Calculated properties

| Compound | Symmetry | Method | Enthalpy of formation [eV per atom] |
|---|---|---|---|
| SrGd2O4 | Pnma | r²SCAN | -3.51 |
| Sc3Fe7B2 | R-3m | r²SCAN | -0.26 |